Task: estimate the r2SCAN result for Mn7Fe3 [P21].
Answer: states at the Fermi level per eV per atom of its element (Mn 3d) 0.54 and states at the Fermi level per eV per atom of its element (Fe 3d) 0.65

Q: What does r2SCAN give for La2IrZn5 [Cmcm]?
A: The states at the Fermi level per eV per atom of its element (La 5d) is 1.01, the states at the Fermi level per eV per atom of its element (La 4f) is 0.11, the states at the Fermi level per eV per atom of its element (Ir 5d) is 0.41 and the states at the Fermi level per eV per atom of its element (Zn 3d) is 0.009.

Q: What does r2SCAN give for ScZnIn2 [Ama2]?
A: The states at the Fermi level per eV per atom of its element (Sc 3d) is 0.64, the states at the Fermi level per eV per atom of its element (Zn 3d) is 0.006, the states at the Fermi level per eV per atom of its element (In 5s) is 0.033 and the states at the Fermi level per eV per atom of its element (In 5p) is 0.19.

Task: estimate the r2SCAN result for Ti4Co3Cu [Pmmm].
Answer: states at the Fermi level per eV per atom of its element (Ti 3d) 0.73, states at the Fermi level per eV per atom of its element (Co 3d) 0.20 and states at the Fermi level per eV per atom of its element (Cu 3d) 0.13

Q: What does r2SCAN give for BaNi5Ga3 [Cmcm]?
A: The states at the Fermi level per eV per atom of its element (Ba 5d) is 0.35, the states at the Fermi level per eV per atom of its element (Ni 3d) is 0.43, the states at the Fermi level per eV per atom of its element (Ga 4s) is 0.042 and the states at the Fermi level per eV per atom of its element (Ga 4p) is 0.34.

Q: What does r2SCAN give for Sc2Co12As7 [P-6]?
A: The states at the Fermi level per eV per atom of its element (Sc 3d) is 0.49, the states at the Fermi level per eV per atom of its element (Co 3d) is 0.41, the states at the Fermi level per eV per atom of its element (As 4s) is 0.012 and the states at the Fermi level per eV per atom of its element (As 4p) is 0.19.

Task: estimate the r2SCAN+rVV10 result for La2AsS [R-3m].
Answer: states at the Fermi level per eV per atom of its element (La 5d) 0.53, states at the Fermi level per eV per atom of its element (La 4f) 0.099, states at the Fermi level per eV per atom of its element (As 4s) 0.001, states at the Fermi level per eV per atom of its element (As 4p) 0.075 and states at the Fermi level per eV per atom of its element (S 3p) 0.049

Task: estimate the r2SCAN result for β-MoGe2.
Answer: states at the Fermi level per eV per atom of its element (Mo 4d) 0.24, states at the Fermi level per eV per atom of its element (Ge 4s) 0.013 and states at the Fermi level per eV per atom of its element (Ge 4p) 0.040

Q: What does r2SCAN give for TiV2W [P4/mmm]?
A: The states at the Fermi level per eV per atom of its element (Ti 3d) is 0.63, the states at the Fermi level per eV per atom of its element (V 3d) is 0.85 and the states at the Fermi level per eV per atom of its element (W 5d) is 0.42.

Q: What does r2SCAN give for Ir2GaAl [Fm-3m]?
A: The states at the Fermi level per eV per atom of its element (Ir 5d) is 0.34, the states at the Fermi level per eV per atom of its element (Ga 4s) is 0.032, the states at the Fermi level per eV per atom of its element (Ga 4p) is 0.084 and the states at the Fermi level per eV per atom of its element (Al 3p) is 0.072.

Q: What does r2SCAN give for ScHf5Zr3 [P63/mcm]?
A: The states at the Fermi level per eV per atom of its element (Sc 3d) is 0.26, the states at the Fermi level per eV per atom of its element (Hf 5d) is 0.46 and the states at the Fermi level per eV per atom of its element (Zr 4d) is 0.52.

Q: What does r2SCAN give for Zr2FeCoIr2Al2 [P-4m2]?
A: The states at the Fermi level per eV per atom of its element (Zr 4d) is 0.14, the states at the Fermi level per eV per atom of its element (Fe 3d) is 0.12, the states at the Fermi level per eV per atom of its element (Co 3d) is 0.18, the states at the Fermi level per eV per atom of its element (Ir 5d) is 0.11 and the states at the Fermi level per eV per atom of its element (Al 3p) is 0.11.

Task: estimate the r2SCAN result for Ba2YB18 [P4/mmm].
Answer: states at the Fermi level per eV per atom of its element (Ba 5d) 0.097, states at the Fermi level per eV per atom of its element (Y 4d) 0.35 and states at the Fermi level per eV per atom of its element (B 2p) 0.031

Q: What does r2SCAN give for Nb2IrSi2 [C2/m]?
A: The states at the Fermi level per eV per atom of its element (Nb 4d) is 0.60, the states at the Fermi level per eV per atom of its element (Ir 5d) is 0.35 and the states at the Fermi level per eV per atom of its element (Si 3p) is 0.076.

Task: estimate the r2SCAN result for TiCr2AlC2 [P63/mmc].
Answer: states at the Fermi level per eV per atom of its element (Ti 3d) 0.26, states at the Fermi level per eV per atom of its element (Cr 3d) 0.73, states at the Fermi level per eV per atom of its element (Al 3p) 0.15 and states at the Fermi level per eV per atom of its element (C 2p) 0.14

Task: estimate the r2SCAN result for Mg2AgGaAl [P21/m].
Answer: states at the Fermi level per eV per atom of its element (Ag 4d) 0.028, states at the Fermi level per eV per atom of its element (Ga 4s) 0.057, states at the Fermi level per eV per atom of its element (Ga 4p) 0.34 and states at the Fermi level per eV per atom of its element (Al 3p) 0.26